{"formula": "amorphous InGaZnO4", "case": "O atom (bonded to 2 In, 1 Ga and 1 Zn; 3.17 Å from the defect) at an O vacancy holding one H (charge -1; as H on metal; the missing O was bonded to 1 In, 1 Ga and 1 Zn; nearest metals In at 1.9 Å, Ga at 2.1 Å, Zn at 2.1 Å, Ga at 2.8 Å and Ga at 3.2 Å)", "xc": "HSE06 on r²SCAN geometries", "remark": "such values missed their lab check; a learned potential made the glass; it may ionize in a larger cell; metals trap two of the electrons, and in HSE06 such forms are almost never as stable as charge +1", "¹⁷O QCC (C_Q) [MHz]": -2.06}